Computed values

[r²SCAN] CdTe (space group F-43m), (110)[1-10] shear loading, all other σ_ij = 0: strain energy at 1.4% shear strain = 0.2 meV/atom, strain energy at 3.5% shear strain = 1.1 meV/atom, strain energy at 7% shear strain = 4.5 meV/atom, strain energy at 10.5% shear strain = 10.1 meV/atom, strain energy at 14% shear strain = 17.7 meV/atom, strain energy at 17.5% shear strain = 27.2 meV/atom